| Compound | System | Functional | Remark | Stable charge across the gap of monoclinic HfO2 [e] |
|---|---|---|---|---|
| defect complex V_O + 2 F near the heterointerface of a monoclinic HfO2(001) film on amorphous SiO2 | 0.8 Å from interface 2 in m-HfO2 | r2SCAN | one site in one model; shallow levels aren't counted | 0.00 |